DFT results

Compound, Space group, Theory, Remark, Magnetic moment per atom [μB/atom], experimental value
cubic perovskite KMnF3, Pm-3m, r²SCAN, in its own antiferromagnetic order, 0.00, -
AlB2-type MnB2, -, revPBE, in its own antiferromagnetic order, 0.00, saturation moment per atom = 0.0633 μB (AlB2 type)